Simulation summary

We ran r²SCAN+D4 on CuHS [P21] and found that its heat of formation is -0.17 eV atom⁻¹.
We ran DFT (r2SCAN) on CaNiGa2 [Cmcm] and found that its heat of formation is -0.53 eV atom⁻¹.
We ran DFT (r2SCAN) on InSbS<sub>2</sub> [P1, #1] and found that its heat of formation is -0.32 eV atom⁻¹.
When Mg8Mo5Pd7 [P4/mmm] is calculated with DFT (PBEsol), the heat of formation is -0.42 eV atom⁻¹.
When InSeCl [P21/m] is calculated with r²SCAN+rVV10, the heat of formation is -1.01 eV atom⁻¹.
When RbPaCl6 [R-3] is calculated with r²SCAN+rVV10, the heat of formation is -2.28 eV atom⁻¹.
We ran DFT (r2SCAN) on B<sub>2</sub>SeS [P3m1, #156] and found that its heat of formation is -0.32 eV atom⁻¹.
When NbCaB<sub>4</sub> [P6/mmm, #191] is calculated with DFT (r2SCAN), the heat of formation is -0.59 eV atom⁻¹.
We ran DFT (r2SCAN) on Ag4PbP10 [R3m] and found that its heat of formation is -0.07 eV atom⁻¹.
We ran r²SCAN+rVV10 on Li<sub>2</sub>CN<sub>2</sub> [I4/mmm, #139] and found that its heat of formation is -0.78 eV atom⁻¹.
When Ga<sub>2</sub>CaBr<sub>5</sub>Cl [P1, #1] is calculated with r²SCAN+rVV10, the heat of formation is -1.39 eV atom⁻¹.
We ran r²SCAN+rVV10 on PbSrSeS [R3m, #160] and found that its heat of formation is -1.53 eV atom⁻¹.
We ran DFT (r2SCAN) on RhBi [Pnma] and found that its heat of formation is -0.19 eV atom⁻¹.
When PdTe [R3m, #160] is calculated with DFT (r2SCAN), the heat of formation is -0.37 eV atom⁻¹. As measured, PdTe (P63/mmc) has a formation enthalpy of -39 kJ/mol, or -0.2 eV/atom (298 K).
When Nb<sub>2</sub>BiLaO<sub>8</sub> [C2, #5] is calculated with DFT (r2SCAN), the heat of formation is -2.80 eV atom⁻¹.
When TlCaNa<sub>2</sub> [P4mm, #99] is calculated with r²SCAN+rVV10, the heat of formation is -0.21 eV atom⁻¹.